Within r2SCAN+rVV10, Li3CrCl6 in C2/m is found to have a crystal density of 2.48 g/cc, a signed distance to the hull of all other phases (positive above) of 38 meV atom⁻¹ and an energy of cohesion of 3.52 eV per atom.

Within r2SCAN+D4, C2H4O2Se2 in P21 is found to have a crystal density of 2.29 g/cc and a signed distance to the hull of all other phases (positive above) of 267 meV atom⁻¹.

Within r2SCAN, Co2VN3 in Cmc21 is found to have a crystal density of 5.43 g/cc, a signed distance to the hull of all other phases (positive above) of 104 meV atom⁻¹ and an energy of cohesion of 5.10 eV per atom.

Within r2SCAN, Lu2HfH2O4 in P-3m1 is found to have a crystal density of 9.61 g/cc and a signed distance to the hull of all other phases (positive above) of 66 meV atom⁻¹.

Within r2SCAN+rVV10, RbAlSi in C2/m is found to have a crystal density of 2.51 g/cc, a signed distance to the hull of all other phases (positive above) of 135 meV atom⁻¹ and an energy of cohesion of 3.12 eV per atom.

Within r2SCAN+rVV10, HgTe in F-43m is found to have a crystal density of 7.84 g/cc, a signed distance to the hull of all other phases (positive above) of -157 meV atom⁻¹, an energy of cohesion of 1.78 eV per atom and a N(E_F) of 0.00 per eV per atom. When it is measured, the density is 8.07 g/cm³ (coloradoite, natural mineral, specific gravity) and the cohesive energy is 71.7 kcal/mol.

Within r2SCAN, Mg2CO4 in Fd-3m is found to have a crystal density of 3.67 g/cc, a signed distance to the hull of all other phases (positive above) of 546 meV atom⁻¹ and an energy of cohesion of 5.08 eV per atom.

LaMgBeH7 in P41 was studied in r2SCAN, where its crystal density equals 3.28 g/cc, its signed distance to the hull of all other phases (positive above) equals 55 meV atom⁻¹ and its energy of cohesion equals 2.91 eV per atom.